Computed values

Nb3Au2 (I4/mmm), neutral point defect Va_Nb, 4e site (0, 0, 0.4), under Nb-rich conditions
functional: DFT-r2SCAN
remark: ends as Au on Nb's site beside a vacancy of Au
change in net magnetisation: 0.0 μB

ordered In0.875Ga0.125P (F-43m), neutral point defect Va_Ga, under gallium-rich conditions
functional: r2SCAN+rVV10
remark: ends as P on Ga's site beside a vacancy of P
change in net magnetisation: 0.9 μB

Pd5AgP (P4/mmm), neutral Ag vacancy, Ag-rich
functional: DFT-r2SCAN
remark: ends as Pd on Ag's site beside a vacancy of Pd
change in net magnetisation: 0.0 μB

Cu2ZnSnS4 (I-4), neutral point defect Va_Sn, under tin-rich conditions
functional: DFT-r2SCAN
remark: ends as Cu on Sn's site beside a vacancy of Cu
change in net magnetisation: 0.0 μB

Sc3MnAl3Si2 (P-62m), neutral point defect Va_Al, under aluminum-rich conditions
functional: DFT-r2SCAN
remark: ends as Mn on Al's site beside a vacancy of Mn
change in net magnetisation: 1 μB

In4GeS4 (Pa-3), neutral In vacancy, site 24d at 0.04 0.56 0.73, In-rich
functional: DFT-r2SCAN
remark: ends as Ge on In's site beside a vacancy of Ge
change in net magnetisation: 1 μB

BiCuO3 (Pnma), neutral point defect Va_Bi, under bismuth-rich conditions
functional: DFT-r2SCAN
remark: ends as another defect, in which one Cu atom has moved into the empty site
change in net magnetisation: 1 μB

ScTi2N2 (Immm), neutral point defect Va_Sc, under scandium-rich conditions
functional: DFT-r2SCAN
remark: ends as Ti on Sc's site, 4.3 Å from a vacancy of Ti
change in net magnetisation: 0.0 μB